DFT results

Task: estimate the DFT-LDA result for BiTaC₂ (P3m1, No. 156).
Answer: DOS within ~0.4 eV of EF 0.346 states/eV per atom

Q: What does DFT (PBE) give for ZrPd6Ge3Si3 (P-6m2)?
A: The DOS within ~0.4 eV of EF is 0.512 states/eV per atom.

Q: What does vdW-DF-cx give for ZrTiSi4 (C2/m)?
A: The DOS within ~0.4 eV of EF is 0.266 states/eV per atom.

Q: What does DFT (PBE) give for Hf₃ZrNb₂N₆ (P3m1, No. 156) (-3% (0001) biaxial strain, out-of-plane dimension fixed)?
A: The DOS within ~0.4 eV of EF is 0.312 states/eV per atom, the energy relative to the unstrained structure is 44.30 meV/atom and the mean in-plane stress (negative in compression) is -21.28 GPa.